Calculated properties

Calculations on Ca4SSe3 (space group Pmmm) with PET-MAD-S 1.6+D3(BJ) (machine-learned potential) yield an E_form of -2.4 eV atom⁻¹.
Calculations on TiPt2Al (space group Fm-3m) with HSE06 hybrid DFT yield an E_form of -1.1 eV atom⁻¹.
Calculations on CrB-type YGe with MS-B86bl yield an E_form of -1.0 eV atom⁻¹.
Calculations on HfZr2As4 (space group I-42d) with r2SCAN+SOC yield an E_form of -1.0 eV atom⁻¹.
With TM, we obtain for TiZrTa2Si2 (space group I4mm) an E_form of -0.7 eV atom⁻¹.
Calculations on LiCaP (space group P4/nmm) with DFT-LDA (remark: doubtful: it includes the strain energy of another functional's geometry) yield an E_form of -1.1 eV atom⁻¹.
With LAK, we obtain for Hf6SeS5 (space group P-62m) (remark: doubtful: it includes the strain energy of another functional's geometry) an E_form of -1.3 eV atom⁻¹.
With MACE-MPA-0 (machine-learned potential), we obtain for Mn2RuC6N6 (space group P-31m) (remark: not the ground state) an E_form of 0.1 eV atom⁻¹.
With PET-MAD-S 1.6 (machine-learned potential), we obtain for LiAlSe2 (space group P-4m2) an E_form of -1.2 eV atom⁻¹.
With DFT-LDA, we obtain for Hg5S2Te3 (space group I-4m2) an E_form of -0.2 eV atom⁻¹.
With DFT (PBEsol), we obtain for BaCuAs2 (space group Cmcm) an E_form of -0.7 eV atom⁻¹.
Calculations on LuNi4Ge (space group F-43m) with optB88-vdW yield an E_form of -0.4 eV atom⁻¹.
Calculations on Na2BiIO6 (space group Fm-3m) with HSE06 hybrid DFT (remark: doubtful: two programs disagree under PBEsol) yield an E_form of -1.0 eV atom⁻¹.
With TM, we obtain for Pb3Si2C3 (space group Fmm2) an E_form of 0.8 eV atom⁻¹.
With HSE06 hybrid DFT, we obtain for MoSiC2 (space group R3m) (remark: doubtful: it includes the strain energy of another functional's geometry) an E_form of 0.3 eV atom⁻¹.
With HSE06 hybrid DFT, we obtain for La2Zn4AlGa3 (space group C222) an E_form of -0.5 eV atom⁻¹.
With HSE06 hybrid DFT, we obtain for Pb3SeTe2 (space group Immm) an E_form of -0.5 eV atom⁻¹.
Calculations on CsH2I (space group Pmmn) with DFT-LDA yield an E_form of -1.0 eV atom⁻¹.
Calculations on NaAlH2 (space group Cmcm) with HSE06 hybrid DFT yield an E_form of -0.1 eV atom⁻¹.
Calculations on KSe (space group P63/mmc) with r2SCAN meta-GGA yield an E_form of -1.1 eV atom⁻¹.
With DFT (PBEsol), we obtain for TiCo4Au (space group F-43m) (remark: doubtful) an E_form of -0.2 eV atom⁻¹.
Calculations on Heusler MnCu2Sb with r2SCAN meta-GGA yield an E_form of 0.2 eV atom⁻¹.
With PET-OMAD-S (machine-learned potential), we obtain for MoRh6Al (space group P4/mmm) an E_form of -0.4 eV atom⁻¹.
Calculations on Ca2Se3 (space group I41md) with HSE06 hybrid DFT yield an E_form of -1.6 eV atom⁻¹.